| formula | space group | case | functional | result |
|---|---|---|---|---|
| TiTaMnNi | F-43m | (001) plane strained biaxially by -1% | DFT (PBEsol) | softest optical mode frequency at q = 0 (negative if unstable) 170.7 cm^-1 |
| MgCdZn2Te4 | P3m1 | - | PET-OMat-S+D3(BJ) (machine-learned potential) | softest optical mode frequency at q = 0 (negative if unstable) 25.37 cm^-1; directionally averaged lattice thermal conductivity κL at 300 K 4.259 W m⁻¹ K⁻¹; basal-plane (⊥ c) lattice thermal conductivity at T = 300 K 4.734 W m⁻¹ K⁻¹; c-axis lattice thermal conductivity at 300 K 3.309 W m⁻¹ K⁻¹; mean phonon thermal conductivity κph at 300 K, excluding phonon-isotope scattering 4.361 W m⁻¹ K⁻¹ |
| Cs2YbCl4 | I4/mmm | - | SevenNet-0+D3(BJ) (machine-learned potential) | softest optical mode frequency at q = 0 (negative if unstable) 28.22 cm^-1 |
| CaAlF6 | Fm-3m | - | vdW-DF-cx | softest optical mode frequency at q = 0 (negative if unstable) -38.36 cm^-1 |
| GeAs2Te4 | R-3m | - | optB88-vdW | softest optical mode frequency at q = 0 (negative if unstable) -64.53 cm^-1 |
| RuPd3 | Pm-3m | - | HISS+SOC | softest optical mode frequency at q = 0 (negative if unstable) 150.9 cm^-1 |
| ScPtCoIn | F-43m | - | PET-OMat-S (machine-learned potential) | softest optical mode frequency at q = 0 (negative if unstable) 120.8 cm^-1 |
| HfTaGaC | P-3m1 | (11-20) plane strained biaxially by -1% | DFT (PBEsol) | softest optical mode frequency at q = 0 (negative if unstable) 60.40 cm^-1 |